First-principles data

Compound & Case & Method & Remark & Result \\
\hline
gaseous CoCp(PF3) & name: (cyclopentadienyl)(trifluorophosphine)cobalt & ωB97M-V//ωB97X-D3(BJ) & not checked against measurements; spin-contaminated & vertical first electron affinity 0.45 eV \\
gaseous PtS2 & name: platinum disulfide & B2GP-PLYP-D3(BJ)//ωB97X-D3(BJ) & not checked against measurements; this method's vertical and adiabatic electronic energies are in an impossible order, so at least one is poor & vertical first electron affinity 3.36 eV; adiabatic electron affinity E$_{ea}$ 3.01 eV \\